DFT results

ωB97M-V//PBE0-D3(BJ) gives gaseous W(PF3)4 a ground-spin-state multiplicity of 1. optB88-vdW//rev-vdW-DF2 gives the reaction acac* + HCOOH* → Hacac* + HCOO* on Ru(10-15) (Hacac: acetylacetone (enol), acac: acetylacetonate) (remark: the same calculation in rev-vdW-DF2 missed its lab check; the barrier may be too low, as DFT didn't follow the whole path) an E$_{TS}$ − E$_{IS}$, with the reactants adsorbed separately as the initial state of 0.31 eV. HSE06 on r²SCAN geometries gives a Ga atom (bonded to 4 O; 2.96 Å from the defect) at an O vacancy holding one H (charge -1; as H on metal; the missing O was bonded to 3 In and 1 Ga; nearest metals In at 1.6 Å, In at 1.8 Å, In at 2.2 Å, Zn at 3.5 Å and Ga at 3.6 Å) in amorphous InGaZnO4 (remark: such values missed their lab check; a learned potential made the glass; metals trap two of the electrons, and in HSE06 such forms are almost never as stable as charge +1) a C_Q(⁷¹Ga) of 22.0 MHz. HSE06 on r²SCAN+rVV10 geometries gives a free-standing (101) film of 8 cation layers cut from polar orthorhombic (Pca21) Hf0.5Zr0.5O2 (polar axis c, Hf and Zr in alternate planes, with 1 × (O²⁻ added on the positive face and O²⁻ taken off on the negative face) per 37 Å² cell) (remark: not checked against measurements) an energy of the parent bulk crystal relative to the bulk monoclinic (P21/c) phase of 66.5 meV per cation. r²SCAN+rVV10 predicts that diffusion of the Cu self-interstitial in bulk θ-CuAl2 (remark: the same calculation in r2SCAN missed its lab check) has a barrier to migration of 0.76 eV. ωB97M-V//ωB97X-D3(BJ) predicts that gaseous CrS3 (name: chromium trisulfide) (remark: not checked against measurements; spin-contaminated) has an IE_v of 9.30 eV and an AEA of 3.66 eV. r²SCAN on HSE06 geometries gives a nearest-neighbor S$_{\mathrm{Si}}$–V$_{\mathrm{Si}}$ pair in c-silicon (charge -1, spin 1/2, about Cs symmetry, nucleus: Si with 4 Si at 2.37 to 2.43 Å, 2.43 Å from the atom with the most spin, mean of 2 alike) (remark: sensitive to the k-mesh) a net unpaired spin inside the atomic Voronoi polyhedron of 0.063 electrons. rev-vdW-DF2//r²SCAN+rVV10 predicts that (cyclopentadienyl)tris(dimethylamido)hafnium adsorbed on a full inhibitor layer of acetic acid (bound by AcOH + OH* → C2H3O2* + H2O; 3.4 per nm²) on amorphous SiO$_{2}$ surface bearing 4.1 OH groups per nm² (lateral cell area: 1.45 nm²) (remark: not checked against measurements; one patch of a glass that a learned potential made; the slab has a lower form) has a molecular adsorption energy (negative if bound) of -0.70 eV. HSE06 gives O_i in a-In-Ga-Zn-O (In:Ga:Zn = 10:1:1) (Fermi energy at E$_{C}$, chemical potential set by ½O$_{2}$) (remark: a learned potential made the glass; not checked against measurements, and a related check on crystals missed) a σ(E$_{f}$) over sites, q = 0 of 0.18 eV and a σ(E$_{f}$) over sites, q = -2 of 0.36 eV. DD-PBE0 on HSE06 geometries predicts that the point defect Si$_{\mathrm{i}}$ in beta-silicon nitride (P6$_{3}$/m) (charge -1, spin 1/2, about Cs symmetry, nucleus: N with 3 Si at 1.74 to 1.76 Å, 2.89 Å from the atom with the most spin) has a ¹⁴N isotropic hyperfine coupling constant of -1.12 MHz, a dipolar hyperfine coupling T of ¹⁴N (A∥ = A$_{iso}$ + 2T) of -0.17 MHz, a ¹⁴N nuclear quadrupole coupling constant of -2.74 MHz and a net unpaired spin inside the atomic Voronoi polyhedron of -0.003 electrons. HSE06 gives the point defect C$_{\mathrm{O}}$ in o-hafnia (Pca2$_{1}$) (charge +3, spin 1/2, on the O site with 4 Hf at a mean 2.18 Å, about C1 symmetry, nucleus: O with 1 C at 1.39 Å and 3 Hf at 2.18 to 2.32 Å, 1.39 Å from the atom with the most spin) (remark: the electron may be partly the host's own) an oxygen-17 hyperfine interaction tensor eigenvalue closest to zero of 1.68 MHz, an oxygen-17 hyperfine interaction tensor eigenvalue with the middle absolute value of 3.89 MHz, a largest-magnitude principal value of the ¹⁷O hyperfine tensor of -41.0 MHz and a core-polarisation term of the isotropic ¹⁷O HFCC of 10.3 MHz. PBEsol (partly with r²SCAN force constants) + T-matrix and Boltzmann transport predicts that the point defect Zn$_{\mathrm{Ge}}$ in zinc-blende GeSi (ordered approximant, net defect charge -2 e, 1×10²⁶ defects/m³, e-ph scattering omitted) (remark: the same calculation in r2SCAN missed its lab check on dopants that give free carriers; the real, disordered material conducts heat much less well) has a relative decrease in lattice thermal conductivity κ$_{L}$ at 300 K of 31 % and an additional thermal resistivity at 300 K of 4.1 m K/kW. r²SCAN gives an In atom (bonded to 5 O; 3.15 Å from the defect) at interstitial H (charge -1; as a hydroxyl; nearest metals Zn at 2.4 Å, Zn at 2.5 Å, In at 2.6 Å, In at 2.6 Å and In at 3.1 Å) in amorphous In-Ga-Zn oxide (In:Ga:Zn = 5:1:6) (remark: not checked against measurements; a learned potential made the glass; it may ionize in a larger cell; metals trap two of the electrons, and in HSE06 such forms are almost never as stable as charge +1; includes a lasting rearrangement of the glass; without the cell's charged background, about 0.2 eV higher per unit of positive charge; with the core hole its sign may differ) an initial-state chemical shift of the In 1s binding energy from its mean in the defect-free film of -0.10 eV and an In 1s BE shift (initial state only, same atom, defective minus pristine) of -0.01 eV. r²SCAN predicts that an O vacancy near the interface of SiO$_{2}$ on Si$_{3}$N$_{4}$ (distance to interface 1 = 1.5 Å, in a-SiO$_{2}$, Si coordination number 2, E$_{F}$ − E$_{VBM}$(a-Si$_{3}$N$_{4}$) = 0, μ from the O$_{2}$ molecule) (remark: one site in one model; the carrier is trapped on other atoms nearby; not checked against measurements) has an E$_{form}$(q = +1) of 6.55 eV. ωB97M-V//PBE0-D3(BJ) predicts that the gas-phase reaction Si(iBu)(NMe2)3 → SiH(NMe2)3 + Me2C=CH2 (remark: not checked against measurements) has a ΔH‡_298K for a single step of 311.7 kJ mol⁻¹, a ΔG‡ (298 K, 1 bar), one step of 316 kJ mol⁻¹, a ΔG‡ (500 K, 1 bar), one step of 317 kJ mol⁻¹ and a ΔG‡ (700 K, 1 bar), one step of 318 kJ mol⁻¹. DD-RSH-CAM predicts that the point defect Ga$_{\mathrm{B}}$ in h-boron nitride (P6$_{3}$/mmc) has a d$_{min}$(Ga–N), q = +1 of 1.79 Å, a Ga dopant offset from the lattice site at q = +1 of 1.05 Å, a d$_{min}$(Ga–N), q = 0 of 1.77 Å, a Ga dopant offset from the lattice site at q = 0 of 0.90 Å, a d$_{min}$(Ga–N), q = -2 of 1.90 Å and a Ga dopant offset from the lattice site at q = -2 of 1.01 Å. ωB97X-D3(BJ) predicts that gaseous ZrCpMe3 (name: (cyclopentadienyl)trimethylzirconium) has a zero-point vibrational energy of 5.101 eV. HSE06 predicts that P on C's site next to a vacancy of C in 4H-SiC (P63mc) (4H polytype, charge 0, spin 1/2, on the hexagonal site of C and the quasi-cubic site of C, about Cs symmetry, nucleus: C with 4 Si at 1.88 to 1.92 Å, 1.92 Å from the atom with the most spin, mean of 2 alike) (remark: this charge is never the stable one) has a smallest-magnitude principal value of the ¹³C hyperfine tensor of 26.6 MHz, an intermediate-magnitude principal value of the ¹³C hyperfine tensor of 27.0 MHz, a largest-magnitude principal value of the ¹³C hyperfine tensor of 48.6 MHz and a core spin-polarisation contribution to the ¹³C Fermi contact term of -7.48 MHz. scalar-relativistic r²SCAN gives a free pair of neutral silicon and rhenium atoms (lowest-energy spin-unrestricted solution found) a spin-squared expectation value ⟨S²⟩ at 0.6 Å of 0.76, a spin-squared expectation value ⟨S²⟩ at 0.7 Å of 0.77, a spin-squared expectation value ⟨S²⟩ at 0.8 Å of 0.77, a spin-squared expectation value ⟨S²⟩ at 0.9 Å of 0.76, a spin-squared expectation value ⟨S²⟩ at 1 Å of 0.76 and a spin-squared expectation value ⟨S²⟩ at 1.1 Å of 0.76. transition-state theory on HSE06-D3(BJ)//r²SCAN+rVV10 gives the reaction Ge-H* + SiH2Cl2 → Ge-Cl* + SiH3Cl on Ge(100)-(2×1):H with one H per dimer atom (supercell area 1.28 nm², p$_{gas}$ = 10 Pa) (remark: not checked against measurements) a log10 of the first-order rate constant for desorption of the gaseous product in s⁻¹ at 250 °C of 12.8. rev-vdW-DF2//r²SCAN+rVV10 gives the reaction [C5H7O2]* + MoO2Cl2 → Cl* + [C5H7O2]MoO2Cl* at a full inhibitor layer of acetylacetone (enol) (bound by Hacac + OH* → C5H7O2* + H2O; 3.0 per nm²), less one molecule per cell, on hydroxylated m-ZrO$_{2}$(-111) surface (4.5 bridging OH/nm²) (lateral cell area: 1.33 nm²) (remark: not checked against measurements; the reference layer relaxed to a lower form) a TS energy relative to separated reactants of 0.02 eV, a transition-state energy relative to the adsorbed state of 1.10 eV and a reaction energy to the adsorbed products, relative to the separated reactants of -0.33 eV. r²SCAN+rVV10 gives the etch step *InF2 + HF(g) → *InF2-F + H (on 1 As) (HF splitting its H-F bond; once the site has reacted with 2 HF) on bare In0.5Ga0.5As(110) (1.46 nm² cell) (remark: the alloy is an ordered stand-in) a ΔE$_{ZPE}$ for the reaction, from isolated reactants to product of 0.00 eV. r²SCAN predicts that GaAs (F-43m) with Se on 3.12% of the As sites (6.9×10²⁰ cm⁻³) (periodic array of neutral dopants, at the undoped r2SCAN lattice) (remark: not checked against measurements; rough, as the carriers share unlike valleys) has a theoretical ΔE$_{g}$ from dopant-induced strain only of -0.060 eV. RPBE//rev-vdW-DF2 gives C adatom on Mo(110) precovered with 7.1 CO per nm² (simulation cell of 1.12 nm² in the surface plane) (remark: the same calculation in rev-vdW-DF2 missed its lab check on clean surfaces; the layer rearranges into a higher form than its reference, and a lower one may exist) an E$_{form}$ using CH$_{4}$ gas and H$_{2}$ gas as references of 1.71 eV and a change in E$_{ads}$ with respect to the pristine surface (positive = less strongly bound) of 0.43 eV.